Simulation summary

| Crystal | Symmetry | Case | Theory | Volume [Å³ per atom] |
|---|---|---|---|---|
| Ga6AsSb5 | C222 | - | PET-MAD-S 1.6 (machine-learned potential) | 27.8 |
| Ag2SnSe2Te | Cmc2_1 | at 0.5 GPa | PBEsol | 28.3 |
| ScAlSb2 | P6_3mc | - | rev-vdW-DF2 | 27.9 |
| Nb15Sn | Pm-3m | - | GFN1-xTB (tight binding) | 18.7 |
| hcp Ar | - | - | r²SCAN+D3(BJ) | 37.1 |
| LaZrN2 | R-3m | (0001) biaxial strain, ε = +1.5% | r²SCAN | 14.9 |
| Pb3WO6 | Fm-3m | at 6 GPa | LDA | 14.6 |
| LuAgS2 | I4_1md | at 6 GPa | PBEsol | 18.8 |